wurtzite gallium(III) nitride, complex of a vacant Ga site and In on the Ga site (Va(Ga)–In(Ga)), charge -1, spin 1, about Cs symmetry, nucleus: Ga with 4 N at 1.87 to 1.97 Å, 3.86 Å from the atom with the most spin by r2SCAN on HSE06 geometries => ⁶⁹Ga quadrupolar coupling constant CQ -25.1 MHz, spin density integrated over the atom's Voronoi cell -0.002 electrons